[r²SCAN] amorphous InGaZnO4 generated with a cooling rate of 270 K/ps, Ga atom (bonded to 4 O; 3.42 Å from the defect) at interstitial H (charge +1; as a hydroxyl; nearest metals Zn at 2.6 Å, In at 2.6 Å, In at 2.7 Å, Ga at 3.4 Å and Ga at 3.4 Å) (remark: not checked against measurements; a learned potential made the glass; without the cell's charged background, about 0.2 eV higher per unit of positive charge; with the core hole its sign may differ): Ga 1s binding energy shift in the initial-state approximation, relative to the Ga mean in the pristine film = -0.23 eV, Ga 1s BE shift (initial state only, same atom, defective minus pristine) = 0.00 eV